Calculated properties

intermetallic FeRu in P4/mmm, #123, +0.5% uniaxial deformation along [100]
functional: PBE
remark: doubtful
lowest optical-branch frequency at the BZ center (negative for an imaginary mode): 116.3 cm^-1

magnesium titanium nitride (Mg4TiN4) in P-43m, #215
functional: PET-MAD-S 1.6 (machine-learned potential)
lowest optical-branch frequency at the BZ center (negative for an imaginary mode): 217.6 cm^-1

lutetium yttrium indium oxide (LuYIn2O6) in Imm2, #44
functional: MACE-MPA-0 (machine-learned potential)
lowest optical-branch frequency at the BZ center (negative for an imaginary mode): -102.2 cm^-1

TaCo2Al in P4/mmm
functional: SevenNet-l3i5 (machine-learned potential)
remark: doubtful: it relaxed to a cell whose proportions differ from the given one's by over 8%
lowest optical-branch frequency at the BZ center (negative for an imaginary mode): 111.2 cm^-1

GaSc4N5 in I4/m
functional: PBEsol
lowest optical-branch frequency at the BZ center (negative for an imaginary mode): 102.0 cm^-1
orientationally averaged electronic relative permittivity εr,∞: 10.68
mean long-wavelength refractive index: 3.267

GeSi3 in Imm2, #44, (010)-plane biaxial strain: +0.5%
functional: Tersoff (force field)
lowest optical-branch frequency at the BZ center (negative for an imaginary mode): 131.6 cm^-1

PZT 50/50 in P4mm, #99
functional: r²SCAN+rVV10
lowest optical-branch frequency at the BZ center (negative for an imaginary mode): -30.46 cm^-1

In4Al4P4Sb3As in R3m, #160, (0001)-plane biaxial strain: +0.5%
functional: PET-MAD-S 1.6 (machine-learned potential)
lowest optical-branch frequency at the BZ center (negative for an imaginary mode): 41.51 cm^-1

KScO2 in R-3m
functional: MACE-MPA-0 (machine-learned potential)
lowest optical-branch frequency at the BZ center (negative for an imaginary mode): 114.6 cm^-1

indium aluminum antimonide (InAlSb2) in P-4m2, #115, +1.5% [001]/[110] shear strain
functional: PBE
lowest optical-branch frequency at the BZ center (negative for an imaginary mode): 51.03 cm^-1

intermetallic W2Cr in P-3m1, #164
functional: MACE-MPA-0 (machine-learned potential)
lowest optical-branch frequency at the BZ center (negative for an imaginary mode): 60.60 cm^-1

Al3As2Bi in P3m1, #156, cell parameters taken from Al3As2Sb
functional: PET-MAD-S 1.6 (machine-learned potential)
lowest optical-branch frequency at the BZ center (negative for an imaginary mode): 45.84 cm^-1

GeSi2 in I-4m2, #119, (001)-plane biaxial strain: +1%
functional: MACE-MPA-0 (machine-learned potential)
lowest optical-branch frequency at the BZ center (negative for an imaginary mode): 105.2 cm^-1

GeSSe in P3m1, #156
functional: PBE+D3(BJ)
lowest optical-branch frequency at the BZ center (negative for an imaginary mode): 145.7 cm^-1

GeBiSbTe4, two-dimensional crystal, in-plane εxx = εyy = -1%
functional: PET-OMAD-S (machine-learned potential)
lowest optical-branch frequency at the BZ center (negative for an imaginary mode): 30.70 cm^-1

lead aluminum hafnium oxide (PbAl2HfO6) in I-42m, #121
functional: MACE-MPA-0 (machine-learned potential)
lowest optical-branch frequency at the BZ center (negative for an imaginary mode): -212.4 cm^-1

Y3InGa2N6 in P3m1
functional: PET-OMAD-S (machine-learned potential)
lowest optical-branch frequency at the BZ center (negative for an imaginary mode): 46.48 cm^-1

Al3GaO6 in Cm, -1.5% biaxial strain in the (010) plane
functional: r2SCAN
lowest optical-branch frequency at the BZ center (negative for an imaginary mode): 164.2 cm^-1

Sb2Ga2P3As in Pm
functional: MACE-MPA-0 (machine-learned potential)
lowest optical-branch frequency at the BZ center (negative for an imaginary mode): 37.00 cm^-1

BaSr2O3 in P-3m1, -3% uniaxial strain along [0001], other dimensions held
functional: SevenNet-l3i5 (machine-learned potential)
lowest optical-branch frequency at the BZ center (negative for an imaginary mode): 71.64 cm^-1

GeNiSi in F-43m, #216
functional: PBE
lowest optical-branch frequency at the BZ center (negative for an imaginary mode): 199.5 cm^-1

barium strontium zirconium telluride (BaSrZr2Te6) in P-6m2, #187
functional: SevenNet-0 (machine-learned potential)
lowest optical-branch frequency at the BZ center (negative for an imaginary mode): -43.79 cm^-1

CsSr2AsCl2 in P-6m2, #187
functional: MACE-MPA-0 (machine-learned potential)
lowest optical-branch frequency at the BZ center (negative for an imaginary mode): 24.58 cm^-1

intermetallic PdCo2Ni in P4/mmm, #123
functional: PET-OMat-S (machine-learned potential)
lowest optical-branch frequency at the BZ center (negative for an imaginary mode): 118.0 cm^-1

Al2PAs in R3m, #160, +2.4% [0001]/[1-100] shear strain
functional: PBEsol
lowest optical-branch frequency at the BZ center (negative for an imaginary mode): 83.98 cm^-1

cuprous oxide in Pn-3m, #224
functional: PBEsol
lowest optical-branch frequency at the BZ center (negative for an imaginary mode): 64.58 cm^-1

Pb3CdSeTe3 in Pmmm, #47, -2.4% uniaxial deformation along [010]
functional: PBEsol
lowest optical-branch frequency at the BZ center (negative for an imaginary mode): 22.83 cm^-1

In5Al2P5Sb2 in R3m
functional: PET-OMat-S (machine-learned potential)
lowest optical-branch frequency at the BZ center (negative for an imaginary mode): 25.70 cm^-1

Ga2Al2N3Sb in Pm
functional: PET-OMAD-S (machine-learned potential)
lowest optical-branch frequency at the BZ center (negative for an imaginary mode): 78.46 cm^-1

cadmium scandium oxide (Cd3Sc2O6) in R3m, #160
functional: SevenNet-0 (machine-learned potential)
lowest optical-branch frequency at the BZ center (negative for an imaginary mode): 32.17 cm^-1

Cd2SeTe in P-4m2, #115
functional: LDA
lowest optical-branch frequency at the BZ center (negative for an imaginary mode): 36.16 cm^-1

intermetallic TiTa2IrCo8 in Cm, #8
functional: PET-OMat-S (machine-learned potential)
lowest optical-branch frequency at the BZ center (negative for an imaginary mode): 89.26 cm^-1